SnSi7C8 in R3m
functional: DFT-PBE
heat of formation: -0.06 eV/atom

TiGe2N4 in R3m
functional: WC
heat of formation: -0.66 eV/atom

TaRuPb2O6 in P4/mmm
functional: SCAN
remark: doubtful: it includes the strain energy of another functional's geometry
heat of formation: -1.82 eV/atom

Al2B3N3P2 in Cm
functional: SevenNet-0 (machine-learned potential)
heat of formation: -0.57 eV/atom